First-principles data

crystal	system	functional	remark	lg(k_rev/s⁻¹) at 300 °C, site-normalised, unit coverages
splitting of surface-bound Mo(N(CH3)2)4 into the adsorbates Mo(CH3NCH2)(N(CH3)2)3 and H on the (110) face of molybdenum carrying 9.1 preadsorbed carbon atoms per nm²	1.75 nm² cell	harmonic transition-state theory on r²SCAN+rVV10//rev-vdW-DF2	the same calculation in rev-vdW-DF2 missed its lab check on clean surfaces' barriers; the surface itself rearranges; the layer rearranges into a lower form than its reference; the layer has a lower arrangement that the search missed; counts from the reactant's rearranged layer; may include a further rebuilding of the surface	-0.6